DFT-PBEsol predicts that wurtzite AlN with 16.7% Y on the cation sublattice, the Y atoms filling neighboring basal planes in turn (no applied stress or strain, Al40Y8N48 cell, mono-domain) (remark: the same calculation in r2SCAN+rVV10 missed its lab check) has a piezoelectric strain coefficient d33 of 7.4 pm/V, a piezoelectric strain coefficient d31 of -3.1 pm/V, a piezoelectric strain coefficient d15 of -11.6 pm/V and a substrate-clamped piezoelectric response d33,f along c of 4.95 pm/V.
DFT-PBEsol gives polar orthorhombic Hf0.5Zr0.5O2 (space group 29) with cation-site Bi at 12.5% and compensating O vacancies on 3.12% of the O sublattice (cell and ions relaxed to zero stress, single Hf14Zr14Bi4O62 SQS cell, single-domain state, 1 along the long axis, 3 along P measured from the fluorite phase) (remark: not checked against measurements) a piezoelectric strain coefficient d33 of -3.6 pm/V, a piezoelectric strain coefficient d31 of -4.5 pm/V, a piezoelectric strain coefficient d32 of -4.7 pm/V, a piezoelectric strain coefficient d15 of -12.6 pm/V, a piezoelectric strain coefficient d24 of 9.3 pm/V and a substrate-clamped piezoelectric response d33,f along c of -6.37 pm/V.
DFT (LDA) predicts that Al0.75Sc0.25N:P (wurtzite, 2.08% of anion sites substituted) (zero stress, one Al36Sc12PN47 special quasirandom structure (SQS), single-domain) (remark: the same calculation in r2SCAN+rVV10 missed its lab check) has a piezoelectric strain coefficient d33 of 17.8 pm/V, a piezoelectric strain coefficient d31 of -6.5 pm/V, a piezoelectric strain coefficient d15 of -2.7 pm/V and a substrate-clamped piezoelectric response d33,f along c of 10.48 pm/V.
DFT (LDA) predicts that Zn0.67Mg0.33O (wurtzite), Sc content 4.17% of cation sites, compensating cation vacancies 2.08% of cation sites (zero stress, one Zn29Mg16Sc2O48 special quasirandom structure (SQS), single-domain) (remark: the same calculation in r2SCAN+rVV10 missed its lab check; functionals disagree widely) has a piezoelectric strain coefficient d33 of 23.8 pm/V and a substrate-clamped piezoelectric response d33,f along c of 11.38 pm/V.
r²SCAN+rVV10 gives polar orthorhombic Hf0.5Zr0.5O2 (space group 29) with cation-site Eu at 18.8% and compensating O vacancies on 4.69% of the O sublattice (cell and ions relaxed to zero stress, single Hf13Zr13Eu6O61 SQS cell, single-domain state, 1 along the long axis, 3 along P measured from the fluorite phase) (remark: not checked against measurements; the polar phase is strongly distorted; a more distorted form of the stress-free polar phase is lower) a piezoelectric strain coefficient d33 of -1.8 pm/V, a piezoelectric strain coefficient d31 of 4.2 pm/V, a piezoelectric strain coefficient d32 of -2.0 pm/V, a piezoelectric strain coefficient d15 of 1.7 pm/V, a piezoelectric strain coefficient d24 of 11.7 pm/V and a substrate-clamped piezoelectric response d33,f along c of -1.34 pm/V.
r²SCAN+rVV10 predicts that wz-AlN:Li,Hf with 12.5% Li and 25% Hf as percentages of all cation sites (zero stress, one Al30Hf12Li6N48 special quasirandom structure (SQS), single-domain) (remark: this method missed its lab check) has a piezoelectric strain coefficient d33 of 43.2 pm/V, a piezoelectric strain coefficient d31 of -14.8 pm/V, a piezoelectric strain coefficient d15 of -1.8 pm/V and a substrate-clamped piezoelectric response d33,f along c of 20.64 pm/V.
DFT (LDA) predicts that wz-GaN:Mg,Ti with 25% Mg and 25% Ti as percentages of all cation sites (zero stress, one Ga24Mg12Ti12N48 special quasirandom structure (SQS), single-domain) (remark: the same calculation in r2SCAN+rVV10 missed its lab check) has a piezoelectric strain coefficient d33 of 9.9 pm/V, a piezoelectric strain coefficient d31 of -4.0 pm/V, a piezoelectric strain coefficient d15 of -3.2 pm/V and a substrate-clamped piezoelectric response d33,f along c of 5.96 pm/V.
DFT-PBEsol predicts that Ga- and Nb-codoped o-ZrO2 (Pca2₁), Ga at 3.12% and Nb at 3.12% of the cation sublattice (cell and ions relaxed to zero stress, single Zr30GaNbO64 SQS cell, single-domain state, 1 along the long axis, 3 along P measured from the fluorite phase) (remark: not checked against measurements) has a piezoelectric strain coefficient d33 of -2.4 pm/V, a piezoelectric strain coefficient d31 of -3.9 pm/V, a piezoelectric strain coefficient d32 of -3.2 pm/V, a piezoelectric strain coefficient d15 of -4.1 pm/V, a piezoelectric strain coefficient d24 of 11.0 pm/V and a substrate-clamped piezoelectric response d33,f along c of -4.63 pm/V.
DFT-HSE06 gives wurtzite AlN doped with 20.8% B on the cation sites (zero stress, one Al38B10N48 special quasirandom structure (SQS), single-domain) (remark: the same calculation in r2SCAN+rVV10 missed its lab check) a piezoelectric strain coefficient d33 of 3.6 pm/V, a piezoelectric strain coefficient d31 of -1.5 pm/V, a piezoelectric strain coefficient d15 of -1.2 pm/V and a substrate-clamped piezoelectric response d33,f along c of 2.75 pm/V.
DFT-HSE06 gives wurtzite Ga0.75Sc0.25N doped with 4.17% Y on the cation sites (zero stress, one Ga34Sc12Y2N48 special quasirandom structure (SQS), single-domain) (remark: the same calculation in r2SCAN+rVV10 missed its lab check) a piezoelectric strain coefficient d33 of 10.4 pm/V, a piezoelectric strain coefficient d31 of -4.1 pm/V, a piezoelectric strain coefficient d15 of -3.3 pm/V and a substrate-clamped piezoelectric response d33,f along c of 6.57 pm/V.
DFT-r2SCAN predicts that Si- and Sn-codoped o-HfO2 (Pca2₁), Si at 3.12% and Sn at 3.12% of the cation sublattice (cell and ions relaxed to zero stress, single Hf30SiSnO64 SQS cell, single-domain state, 1 along the long axis, 3 along P measured from the fluorite phase) (remark: not checked against measurements) has a piezoelectric strain coefficient d33 of -2.7 pm/V, a piezoelectric strain coefficient d31 of -8.8 pm/V, a piezoelectric strain coefficient d32 of -1.3 pm/V, a piezoelectric strain coefficient d15 of -9.2 pm/V, a piezoelectric strain coefficient d24 of 9.5 pm/V and a substrate-clamped piezoelectric response d33,f along c of -4.60 pm/V.
r²SCAN+rVV10 gives polar orthorhombic (Pca21) Hf0.5Zr0.5O2 with Ga on 12.5% of the cation sites and Nb on 12.5% of the cation sites (stress-free, one quasi-random Hf12Zr12Ga4Nb4O64 cell, single domain, axis 1 the long one and 3 along the polarization as counted from fluorite) (remark: not checked against measurements; uncertain, as one strain is very soft; functionals disagree widely) a piezoelectric strain coefficient d33 of -2.4 pm/V.
DFT (LDA) gives wz-GaN:Zn,Ti with 4.17% Zn and 4.17% Ti as percentages of all cation sites (zero stress, one Ga44Zn2Ti2N48 special quasirandom structure (SQS), single-domain) (remark: the same calculation in r2SCAN+rVV10 missed its lab check) a piezoelectric strain coefficient d33 of 3.0 pm/V, a piezoelectric strain coefficient d31 of -1.6 pm/V, a piezoelectric strain coefficient d15 of -3.2 pm/V and a substrate-clamped piezoelectric response d33,f along c of 2.17 pm/V.
DFT-PBEsol gives polar o-ZrO2 with 6.25% of the cations replaced by Al, placed by filling adjacent cation planes normal to its b axis in turn, and 1.56% of the O sites vacant for compensation (mechanically free, Zr30Al2O63 cell, monodomain, long axis as 1, polarization as 3, sign of P taken from the fluorite reference) (remark: not checked against measurements) a piezoelectric strain coefficient d33 of -3.2 pm/V, a piezoelectric strain coefficient d31 of -3.9 pm/V, a piezoelectric strain coefficient d32 of -2.8 pm/V, a piezoelectric strain coefficient d15 of -3.9 pm/V, a piezoelectric strain coefficient d24 of 13.4 pm/V and a substrate-clamped piezoelectric response d33,f along c of -5.01 pm/V.
DFT-HSE06 gives wz-AlN:Sr,Zr with 12.5% Sr and 12.5% Zr as percentages of all cation sites (zero stress, one Al36Sr6Zr6N48 special quasirandom structure (SQS), single-domain) (remark: the same calculation in r2SCAN+rVV10 missed its lab check) a piezoelectric strain coefficient d33 of 8.5 pm/V, a piezoelectric strain coefficient d31 of -3.8 pm/V, a piezoelectric strain coefficient d15 of -4.1 pm/V and a substrate-clamped piezoelectric response d33,f along c of 5.35 pm/V.
DFT-r2SCAN gives wurtzite Al0.83Sc0.17N doped with 8.33% Ga on the cation sites (zero stress, one Al36Sc8Ga4N48 special quasirandom structure (SQS), single-domain) (remark: the same calculation in r2SCAN+rVV10 missed its lab check) a piezoelectric strain coefficient d33 of 9.1 pm/V, a piezoelectric strain coefficient d31 of -3.5 pm/V, a piezoelectric strain coefficient d15 of -2.6 pm/V and a substrate-clamped piezoelectric response d33,f along c of 6.16 pm/V.
DFT-PBEsol predicts that wurtzite AlN with Be on 25% of the cation sites and Sn on 25% of the cation sites (stress-free, one quasi-random Al24Be12Sn12N48 cell, single domain) (remark: the same calculation in r2SCAN+rVV10 missed its lab check) has a piezoelectric strain coefficient d33 of 7.6 pm/V, a piezoelectric strain coefficient d31 of -3.4 pm/V, a piezoelectric strain coefficient d15 of -3.2 pm/V and a substrate-clamped piezoelectric response d33,f along c of 5.33 pm/V.
DFT-HSE06 predicts that wurtzite GaN with Sc on 58.3% of the cation sites (stress-free, one quasi-random Sc28Ga20N48 cell, single domain) (remark: the same calculation in r2SCAN+rVV10 missed its lab check; uncertain, as one strain is very soft) has a piezoelectric strain coefficient d33 of 152.1 pm/V, a piezoelectric strain coefficient d31 of -49.5 pm/V and a piezoelectric strain coefficient d15 of -1.2 pm/V.
DFT-HSE06 predicts that wurtzite GaN with Sc on 25% of the cation sites (stress-free, one quasi-random Ga36Sc12N48 cell, single domain) (remark: the same calculation in r2SCAN+rVV10 missed its lab check) has a piezoelectric strain coefficient d33 of 8.2 pm/V, a piezoelectric strain coefficient d31 of -3.3 pm/V, a piezoelectric strain coefficient d15 of -3.0 pm/V and a substrate-clamped piezoelectric response d33,f along c of 5.33 pm/V.
r²SCAN+rVV10 gives Gd- and Ta-codoped o-ZrO2 (Pca2₁), Gd at 6.25% and Ta at 6.25% of the cation sublattice (cell and ions relaxed to zero stress, single Zr28Gd2Ta2O64 SQS cell, single-domain state, 1 along the long axis, 3 along P measured from the fluorite phase) (remark: not checked against measurements) a piezoelectric strain coefficient d33 of -3.0 pm/V, a piezoelectric strain coefficient d31 of -2.9 pm/V, a piezoelectric strain coefficient d32 of -3.0 pm/V, a piezoelectric strain coefficient d15 of -2.9 pm/V, a piezoelectric strain coefficient d24 of 9.1 pm/V and a substrate-clamped piezoelectric response d33,f along c of -4.91 pm/V.
DFT-r2SCAN predicts that wz-GaN:Ca,Ta with 33.3% Ca and 16.7% Ta as percentages of all cation sites (zero stress, one Ga24Ca16Ta8N48 special quasirandom structure (SQS), single-domain) (remark: the same calculation in r2SCAN+rVV10 missed its lab check; uncertain, as one strain is very soft; functionals disagree widely) has a piezoelectric strain coefficient d33 of 14.8 pm/V.
DFT (LDA) gives wurtzite AlN with Zn on 2.08% of the cation sites and O on 2.08% of the anion sites (stress-free, one quasi-random Al47ZnN47O cell, single domain) (remark: the same calculation in r2SCAN+rVV10 missed its lab check) a piezoelectric strain coefficient d33 of 5.9 pm/V, a piezoelectric strain coefficient d31 of -2.5 pm/V, a piezoelectric strain coefficient d15 of -3.2 pm/V and a substrate-clamped piezoelectric response d33,f along c of 4.44 pm/V.
DFT (LDA) predicts that wurtzite AlN with Zn on 16.7% of the cation sites and Ti on 16.7% of the cation sites (stress-free, one quasi-random Al32Zn8Ti8N48 cell, single domain) (remark: the same calculation in r2SCAN+rVV10 missed its lab check) has a piezoelectric strain coefficient d33 of 9.9 pm/V, a piezoelectric strain coefficient d31 of -3.9 pm/V, a piezoelectric strain coefficient d15 of -3.0 pm/V and a substrate-clamped piezoelectric response d33,f along c of 6.35 pm/V.
DFT-PBEsol predicts that Ta-substituted orthorhombic Pca2_1 ZrO2 (Ta on 12.5% of cation sites) compensated by vacancies on 3.12% of cation sites (cell and ions relaxed to zero stress, single Zr27Ta4O64 SQS cell, single-domain state, 1 along the long axis, 3 along P measured from the fluorite phase) (remark: not checked against measurements) has a piezoelectric strain coefficient d33 of -3.6 pm/V, a piezoelectric strain coefficient d31 of -3.1 pm/V, a piezoelectric strain coefficient d32 of -2.8 pm/V, a piezoelectric strain coefficient d15 of -3.1 pm/V, a piezoelectric strain coefficient d24 of 11.9 pm/V and a substrate-clamped piezoelectric response d33,f along c of -5.46 pm/V.
DFT-r2SCAN gives wz-GaN:Zn,Hf with 16.7% Zn and 16.7% Hf as percentages of all cation sites (zero stress, one Ga32Zn8Hf8N48 special quasirandom structure (SQS), single-domain) (remark: the same calculation in r2SCAN+rVV10 missed its lab check) a piezoelectric strain coefficient d33 of 8.0 pm/V, a piezoelectric strain coefficient d31 of -3.2 pm/V, a piezoelectric strain coefficient d15 of -3.1 pm/V and a substrate-clamped piezoelectric response d33,f along c of 5.35 pm/V.
DFT-r2SCAN predicts that wurtzite Al0.67Sc0.33N doped with 16.7% Lu on the cation sites (zero stress, one Al24Sc16Lu8N48 special quasirandom structure (SQS), single-domain) (remark: the same calculation in r2SCAN+rVV10 missed its lab check) has a piezoelectric strain coefficient d33 of 46.6 pm/V, a piezoelectric strain coefficient d31 of -16.7 pm/V, a piezoelectric strain coefficient d15 of -1.7 pm/V and a substrate-clamped piezoelectric response d33,f along c of 18.76 pm/V.
DFT-r2SCAN predicts that wz-GaN:Ca,Ti with 4.17% Ca and 4.17% Ti as percentages of all cation sites (zero stress, one Ga44Ca2Ti2N48 special quasirandom structure (SQS), single-domain) (remark: the same calculation in r2SCAN+rVV10 missed its lab check) has a piezoelectric strain coefficient d33 of 3.2 pm/V, a piezoelectric strain coefficient d31 of -1.6 pm/V, a piezoelectric strain coefficient d15 of -3.1 pm/V and a substrate-clamped piezoelectric response d33,f along c of 2.33 pm/V.
DFT-PBEsol predicts that polar orthorhombic (Pca21) Hf0.5Zr0.5O2 with Si on 6.25% of the cation sites and uncompensated vacancies on 1.56% of the O sites (stress-free, one quasi-random Hf15Zr15Si2O63 cell, single domain, axis 1 the long one and 3 along the polarization as counted from fluorite) (remark: not checked against measurements; uncertain, as one strain is very soft) has a piezoelectric strain coefficient d33 of -3.2 pm/V, a piezoelectric strain coefficient d31 of -4.8 pm/V, a piezoelectric strain coefficient d32 of -1.8 pm/V, a piezoelectric strain coefficient d15 of -9.8 pm/V and a piezoelectric strain coefficient d24 of 10.5 pm/V.
DFT-r2SCAN predicts that wurtzite AlN with Li on 8.33% of the cation sites and P on 8.33% of the cation sites (stress-free, one quasi-random Al40Li4P4N48 cell, single domain) (remark: the same calculation in r2SCAN+rVV10 missed its lab check) has a piezoelectric strain coefficient d33 of 5.5 pm/V, a piezoelectric strain coefficient d31 of -2.2 pm/V, a piezoelectric strain coefficient d15 of -2.3 pm/V and a substrate-clamped piezoelectric response d33,f along c of 4.01 pm/V.
DFT-HSE06 gives polar orthorhombic (Pca21) Hf0.5Zr0.5O2 with Yb on 12.5% of the cation sites and compensating vacancies on 3.12% of the O sites (stress-free, one quasi-random Hf14Zr14Yb4O62 cell, single domain, axis 1 the long one and 3 along the polarization as counted from fluorite) (remark: not checked against measurements; functionals disagree widely) a piezoelectric strain coefficient d33 of -0.2 pm/V and a substrate-clamped piezoelectric response d33,f along c of -0.81 pm/V.
DFT-PBEsol predicts that Al- and Nb-codoped o-Hf0.5Zr0.5O2 (Pca2₁), Al at 12.5% and Nb at 12.5% of the cation sublattice (cell and ions relaxed to zero stress, single Hf12Zr12Al4Nb4O64 SQS cell, single-domain state, 1 along the long axis, 3 along P measured from the fluorite phase) (remark: not checked against measurements; uncertain, as one strain is very soft; functionals disagree widely) has a piezoelectric strain coefficient d33 of -4.7 pm/V.
r²SCAN+rVV10 gives Al,Gd-codoped polar orthorhombic (Pca2_1) ZrO2 with Al on 3.12% and Gd on 3.12% of the cation sites and compensating vacancies on 1.56% of the O sites (cell and ions relaxed to zero stress, single Zr30AlGdO63 SQS cell, single-domain state, 1 along the long axis, 3 along P measured from the fluorite phase) (remark: not checked against measurements) a piezoelectric strain coefficient d33 of -2.8 pm/V, a piezoelectric strain coefficient d31 of -3.1 pm/V, a piezoelectric strain coefficient d32 of -2.8 pm/V, a piezoelectric strain coefficient d15 of -2.7 pm/V, a piezoelectric strain coefficient d24 of 10.7 pm/V and a substrate-clamped piezoelectric response d33,f along c of -4.56 pm/V.